Calculated properties

Within rev-vdW-DF2, Zr2N (P-31m) (remark: doubtful: it includes the strain energy of another functional's geometry) is found to have a formation energy per atom of -1.3 eV atom⁻¹.

In3Sn (I4/mmm) was studied in optB88-vdW (remark: doubtful), where its DOS within ~0.2 eV of E_F equals 0.469 states/eV per atom.